Calculated properties

When YbPd2Pt (space group P4/mmm) is calculated with HSE, the mean atomic volume is 17.3 Å³/atom.